crystal	symmetry	system	theory	remark	result	experiment
CsVN2	Immm	-	r2SCAN	-	magnetic moment per atom 0.00 Bohr magnetons per atom	-
Hf4TaMo7	R-3m	-	PBEsol	-	ω_log (with SOC) 17.7 meV; electron–phonon coupling constant times mean square phonon energy, including spin–orbit coupling 111 meV²	-
Ce3Be3Al2O12	Ia-3d	(110) surface	r2SCAN	may be polar	γ_surf 1.43 J/m^2	-
LiLuO2	I4_1/amd	-	HSE06	-	high-frequency dielectric constant 3.44; wavenumber of the lowest optical phonon at the Γ point 105 cm⁻¹; highest Γ-point phonon frequency including LO–TO splitting 697 cm⁻¹	-
CsTi2SbO6	P6_3	-	r2SCAN	-	magnetic moment per atom 0.00 Bohr magnetons per atom	-
WAlB MAB phase	-	-	PBEsol	-	magnetic moment per atom 0.00 Bohr magnetons per atom	-
HfTaAl6	I4mm	-	r2SCAN	-	bulk modulus B 126 GPa	-
NaInSb2	P21	-	phonons at Γ and the response to a field (r²SCAN+rVV10)	-	relative permittivity εr (static, AMSET input) 15.9; effective POP energy 15 meV	-
Re3Ru2OsB9	P6_3mc	-	r²SCAN, with independent particles	-	k_film(248 nm) 2.39; refractive index n of the film at 248 nm 2.97	-
NaAuGe2Cl6	Pa-3	window: 120 400	r2SCAN	-	dS/dΩ of the strongest Raman line within 120–400 cm⁻¹ 241.7 10⁻⁹ per cm and steradian; Raman efficiency summed over all non-longitudinal modes between 120 and 400 cm⁻¹ 717.6 10⁻⁹ per cm and steradian; area of the most intense Raman band in the 120–400 cm⁻¹ range as a percentage of the full-spectrum area 15 %; highest zone-centre vibrational wavenumber excluding the longitudinal-optical (LO) shift 389 cm⁻¹	-
γ′-TaCo3	-	double counting: fixed, bands: r2scan, kelvin: 600	r²SCAN+DMFT at 600 K with a fixed double counting	with mostly assumed scattering	paramagnetic DMFT electronic thermal conductivity at 600 K 35.8 W/(m K)	-
Be3P2	P-42_1m	-	HSE06	-	computed minimum direct band gap 0.41 eV	-
Gd2WO6	P2_12_12_1	-	r2SCAN	the magnetic order is undecided	largest site-resolved magnetic moment 6.87 μ_B; volume magnetization μ0M 0.00 T; energy of the lowest non-ferromagnetic order relative to the ferromagnetic state -1 meV per magnetic atom	-
NdAsSe	Amm2	-	r²SCAN+rVV10	-	modulus of rigidity (G) 45 GPa; elastic modulus 112 GPa	-
TlIn3P4	P-43m	-	HSE06	-	computed minimum direct band gap 0.90 eV	-
Fe2Al	P-3m1	-	phonons alone in PBEsol, with the spins held in order, at 300 K	-	intrinsic (phonon-limited) resistivity ρ at 300 K 8.01 uOhm cm; electronic mean free path ℓ (300 K, phonon scattering only) 14.7 nm	-
Nb6NiIn	Pm-3	-	r²SCAN, from the Fermi surface	-	⟨ħω_p⟩ 3.56 eV	-
Ta5Sb3As	Cm	-	r²SCAN+rVV10	-	E_f -0.32 eV atom⁻¹	-
ordered NiGe0.5Si0.5	P2_1/m	spin-orbit: if heavy	r2SCAN	-	r2SCAN square-wire resistivity ρ (w = 8 nm, T = 300 K, any SOC correction included) 18.5 uOhm cm	-
ZnBe3Se4(310)	P-43m	-	r2SCAN	-	γ_surf 0.77 J/m^2	-
Ti4In2CN(10-11)	P-3m1	-	PBEsol	-	γ_surf 2.01 J/m^2	-
Ba6Sr3CaGe4N12	P1	-	HSE06	-	computed minimum direct band gap 2.59 eV; crystal density 5.39 g/cm^3; energy relative to competing phases 1 meV per atom	-
NaSc2AsS2	R-3m	-	r²SCAN+rVV10	-	volume per atom 20.3 Å³/atom	-
NiP3	Im-3	-	r2SCAN	-	crystal density 4.25 g/cm^3; energy relative to competing phases -5 meV per atom; cohesion energy 4.04 eV atom⁻¹; density of states at the Fermi energy 0.49 per eV per atom	density = 4.16 g/cm³ (pycnometry)